Crystal; Symmetry; System; Theory; Remark; Substitution energy [eV]
cubic ZrMoZn4; #216; Nb replacing Mo (Nb(Mo)), 1 in 4; PET-OMat-S (machine-learned potential); -; -0.23
CsCl-type RuSi; Pm-3m; Pb substituting for Si, 1 in 16; r2SCAN+SOC; -; 4.07
rhombohedral Ga7P3As4; #146; Bi replacing As (Bi(As)) (site 2 of 2), 1 in 8; vdW-DF2; doubtful: it includes the strain energy of another functional's geometry; 1.20
LaRhIn2; Cmcm; Fe substituting for Rh, 1 in 8; DFT-PBEsol; -; 1.64
orthorhombic La2Ir3RhSi4; #21; In replacing Si (In(Si)) (next to 4 Ir and 1 Si), 1 in 12; DFT-r2SCAN; -; 1.76
orthorhombic BeB2C2; #59; Al replacing B (Al(B)) (site 3 of 3), 1 in 16; DFT-HSE06; doubtful: it includes the strain energy of another functional's geometry; 3.95
trigonal cadmium oxide; #156; Zn replacing Cd (Zn(Cd)) (site 2 of 6), 1 in 24; DFT-r2SCAN; -; -0.73
monoclinic Zr3Cu4Si4; #12; Ta replacing Zr (Ta(Zr)) (12-fold site), 1 in 9; DFT-PBEsol; -; 1.44
CaRh6As4; P-6m2; P substituting for As (9-fold site), 1 in 12; DFT-HSE06; -; -0.63
hexagonal NaBrF2; #194; Cl replacing Br (Cl(Br)), 1 in 8; DFT-PBEsol; -; 0.40
trigonal BaLaPd2Sb2; #164; P replacing Sb (P(Sb)), 1 in 8; PET-OMat-S (machine-learned potential); -; -0.15
Tl2GeSe3; P-1; B substituting for Ge, 1 in 6; optPBE-vdW; doubtful: it includes the strain energy of another functional's geometry; 1.22
MgAg2SnSe4; I-4; Pb substituting for Ag (site 2 of 2), 1 in 8; r2SCAN+SOC; doubtful: it includes the strain energy of another functional's geometry; 0.72
tetragonal V3Mo2Pd; #123; Fe replacing vanadium (Fe(V)) (next to 4 Mo, 4 Pd and 6 V), 1 in 12; MACE-MPA-0 (machine-learned potential); -; 0.31
HgSe; P42/mnm; Ga substituting for Hg, 1 in 16; DFT-PBEsol; doubtful; -0.27
wurtzite zinc selenide; #186; Pb replacing Zn (Pb(Zn)), 1 in 18; DFT-r2SCAN; -; 1.62